DFT results

compound	case	functional	result
gas-phase reaction of MoO2F2 with (CH3)2NNH2 giving MoO2(CH3N(CH3)NH)F and HF	-	ωB97X-D3(BJ)	Mo-F distance (reacting bond in the first reactant) 1.84 Å; Mo-F Mayer bond order (reacting bond in the first reactant) 0.82; Hirshfeld charge on the Mo in the first reactant 1.10 e; H-N distance (reacting bond in the second reactant) 1.01 Å; H-N Mayer bond order (reacting bond in the second reactant) 0.99
reactant complex (RC) for the ligand-exchange reaction Mo(CH3)F5 + Al(CH3)3 → Mo(CH3)2F4 + Al(CH3)2F in the gas phase	multiplicity = 1	ωB97X-D3(BJ)	Mo-F distance (bond that the reaction breaks) 1.95 Å; Mo-F Mayer bond order (bond that the reaction breaks) 0.60; Al-C distance (bond that the reaction breaks) 1.98 Å; Al-C Mayer bond order (bond that the reaction breaks) 1.00; Mo-C distance (bond that the reaction forms) 3.48 Å; Mo-C Mayer bond order (bond that the reaction forms) 0.07